DFT results

1. CoNi5 (Cmmm, orthorhombic): r2SCAN+rVV10 density of states within about 0.2 eV of the Fermi level 1.024 states/eV per atom, spin polarisation near the Fermi level -72.47 %, largest spin moment on one atom 1.983 μB
2. Ni6SiAs (P4/mmm, tetragonal), at the lattice parameters of Ni6SiSb: DFT (PBEsol) (remark: doubtful: the average over energy may be far from the value at the Fermi level itself, and can even change the other way) density of states within about 0.2 eV of the Fermi level 0.675 states/eV per atom
3. Er3InO (Pm-3m), on the lattice of Sc3InO: hybrid DFT (HSE06) density of states within about 0.2 eV of the Fermi level 0.357 states/eV per atom, spin polarisation near the Fermi level 9.81 %, largest spin moment on one atom 2.989 μB
4. Ni2CuAl3 (P-3m1), on the lattice of Pd2CuAl3: DFT (LDA) density of states within about 0.2 eV of the Fermi level 0.282 states/eV per atom
5. Sn2C3 (I-4m2, tetragonal): DFT (PBEsol) density of states within about 0.2 eV of the Fermi level 0.076 states/eV per atom
6. Cd2Zr2Zn (I4/mmm, tetragonal), at the lattice parameters of Mg2Zr2Zn: DFT (r2SCAN) density of states within about 0.2 eV of the Fermi level 0.697 states/eV per atom, Drude plasma energy (mean over directions) 4.181 eV, Drude plasma energy (in the basal plane) 4.776 eV, Drude plasma energy (along c) 2.608 eV, resistivity times mean free path, ρλ (mean over directions) 14.73 10⁻¹⁶ Ω m², resistivity times mean free path, ρλ (in the basal plane) 11.11 10⁻¹⁶ Ω m²
7. CuTl2PSe2 (I-4m2, tetragonal): hybrid DFT (HSE06) density of states within about 0.2 eV of the Fermi level 0.031 states/eV per atom
8. AgZn2Al (I-4m2, tetragonal): r2SCAN+SOC density of states within about 0.2 eV of the Fermi level 0.292 states/eV per atom, mean Fermi velocity 11.98 10⁵ m/s
9. TiMoPtAl (Pmmm): DFT (LDA) density of states within about 0.2 eV of the Fermi level 0.858 states/eV per atom, mean Fermi velocity 3.113 10⁵ m/s
10. AgCu5 (P4/mmm): DFT (PBEsol) density of states within about 0.2 eV of the Fermi level 0.301 states/eV per atom
11. ZrTe2 (R-3m, rhombohedral), (0001) plane strained biaxially by +0.5%: DFT (LDA) density of states within about 0.2 eV of the Fermi level 0.301 states/eV per atom, mean Fermi velocity 4.439 10⁵ m/s, energy relative to the unstrained cell 0.423 meV/atom, mean in-plane stress, positive in tension 0.392 GPa
12. TiWGe (I4mm, tetragonal): optB88-vdW density of states within about 0.2 eV of the Fermi level 0.456 states/eV per atom, mean Fermi velocity 3.144 10⁵ m/s, shear modulus (Hill average) 93.69 GPa, Young's modulus (Hill average) 240.2 GPa, elastic constant C11 287.5 GPa, elastic constant C12 133.6 GPa
13. kotulskite (PdTe), (0001) plane strained biaxially by +1%: hybrid DFT (HSE06) density of states within about 0.2 eV of the Fermi level 0.395 states/eV per atom, mean Fermi velocity 6.863 10⁵ m/s, energy relative to the unstrained cell 2.412 meV/atom, mean in-plane stress, positive in tension 1.796 GPa
14. Ga2AlPSb2 (P3m1), -1.5% uniaxial strain along [1-100]: r2SCAN+SOC density of states within about 0.2 eV of the Fermi level 0.022 states/eV per atom
15. YZrB4 (P6/mmm): DFT (PBEsol) density of states within about 0.2 eV of the Fermi level 0.236 states/eV per atom, shear modulus (Hill average) 202.3 GPa, Young's modulus (Hill average) 458.3 GPa, elastic constant C11 489.6 GPa, elastic constant C12 45.74 GPa, elastic constant C13 102.7 GPa
16. SrPd7 (Fm-3m, cubic), at the lattice parameters of CaPd7: DFT (LDA) density of states within about 0.2 eV of the Fermi level 1.299 states/eV per atom
17. CuRh3 (I4/mmm), on the lattice of IrRh3: hybrid DFT (HSE06) density of states within about 0.2 eV of the Fermi level 0.707 states/eV per atom, mean Fermi velocity 4.996 10⁵ m/s
18. Hf5Te (C2/m, monoclinic): rev-vdW-DF2 density of states within about 0.2 eV of the Fermi level 0.939 states/eV per atom
19. MoNb2N3 (Cm, monoclinic): DFT (r2SCAN) density of states within about 0.2 eV of the Fermi level 0.346 states/eV per atom, Drude plasma energy (mean over directions) 3.918 eV, resistivity times mean free path, ρλ (mean over directions) 14.41 10⁻¹⁶ Ω m²
20. MgAuZn2 (P4/mmm, tetragonal): DFT (PBEsol) density of states within about 0.2 eV of the Fermi level 0.289 states/eV per atom, mean Fermi velocity 11.78 10⁵ m/s, shear modulus (Hill average) 26.82 GPa, Young's modulus (Hill average) 73.38 GPa, elastic constant C11 115.8 GPa, elastic constant C12 87.93 GPa
21. Ti3Sn (P4/mmm, tetragonal): DFT (PBEsol) density of states within about 0.2 eV of the Fermi level 1.458 states/eV per atom, mean Fermi velocity 1.942 10⁵ m/s, Drude plasma energy (mean over directions) 3.285 eV, Drude plasma energy (in the basal plane) 3.296 eV, Drude plasma energy (along c) 3.265 eV, resistivity times mean free path, ρλ (mean over directions) 11.74 10⁻¹⁶ Ω m²
22. Cu2ZnSnSe3Te (Cm, monoclinic), (001) plane strained biaxially by +2.4%: WC density of states within about 0.2 eV of the Fermi level 0.091 states/eV per atom
23. KAg2SbSe4 (I-42m, tetragonal), (100) plane strained biaxially by -0.5%: optB88-vdW density of states within about 0.2 eV of the Fermi level 0.021 states/eV per atom
24. FeSnF6 (R-3, rhombohedral): DFT (r2SCAN) (remark: doubtful: the run may have ended in a false, metastable or unconverged electronic or spin state) density of states within about 0.2 eV of the Fermi level 0.634 states/eV per atom, spin polarisation near the Fermi level -98.17 %